Task: estimate the r2SCAN on HSE06 geometries result for F on N's site next to Fe on Ga's site in wurtzite GaN (P63mc) (charge +2, spin 5/2, about Cs symmetry, nucleus: Ga with 4 N at 1.93 to 1.96 Å, 3.2 Å from the atom with the most spin, mean of 2 alike, the higher in isotropic coupling's size of 2 such).
Answer: e²qQ/h for ⁶⁹Ga -7.30 MHz and spin-up minus spin-down electron count in the atom's Voronoi cell 0.014 electrons

Task: estimate the DD-PBE0 on HSE06 geometries result for Li_i–C_O in β-Ga2O3 (charge 0, spin 1/2, on the O site with 4 Ga at a mean 2.01 Å, about C1 symmetry, nucleus: Ga with 3 O at 1.82 to 1.94 Å, 1 C at 1.92 Å and 1 Li at 2.33 Å, 1.92 Å from the atom with the most spin) (remark: this charge is never the stable one; the sign means little, as η is near 1).
Answer: e²qQ/h for ⁶⁹Ga 39.1 MHz